* bare Ru(0001), Cl atom (bonded to 3 Ru of the surface) of reacted BCl3 (split into BCl2 (on Ru) and Cl (on Ru)), coverage 0.99 per nm²: RPBE ΔSCF on r²SCAN+rVV10 geometries (remark: its lab check passed, but had no case like this; other products may be lower) binding energy of the Cl 2p3/2 photoemission line (zero at the Fermi level, calibrated using one measured line) 198.88 eV
* α-cristobalite SiO2(101) with 4.9 single silanols per nm², Cl atom (bonded to Nb; Cl-Nb 2.36 Å; one of 4 alike) of intact adsorbed NbCl5, coverage 0.61 per nm²: HSE06 ΔSCF on r²SCAN+rVV10 geometries (remark: its lab check passed, but had no case like this) Cl 2p3/2 binding energy (referenced to the vacuum level of the adsorbate-free surface, calibrated to one measured line) 204.71 eV
* adsorbate-free Si(100) with buckled Si-Si dimers in a p(2×2) arrangement, Cl atom (in Cl2Sn; bonded to Sn, and to Si of the surface; one of 2 alike) of reacted SnCl4 (split into Cl2Sn (on Si) and 2 × Cl (on Si)), coverage = 0.85/nm2: r²SCAN ΔSCF on r²SCAN+rVV10 geometries (remark: its lab check passed, but had no case like this; other products may be lower) Cl 2p3/2 binding energy (referenced to the vacuum level of the adsorbate-free surface, calibrated to one measured line) 204.27 eV
* OH-terminated amorphous HfO₂ (6.7 OH nm⁻²), Cl atom (in C3H7Cl2Si; bonded to Si; one of 2 alike) of reacted Si(nPr)Cl3 (split into C3H7Cl2Si (on O) and Cl (on Hf)), coverage = 0.84/nm2: PBEsol ΔSCF on r²SCAN+rVV10 geometries (remark: its lab check passed, but had no case like this; one small patch, and a learned potential made the glass; other products may be lower) Cl 2p3/2 binding energy (referenced to the vacuum level of the adsorbate-free surface, calibrated to one measured line) 204.56 eV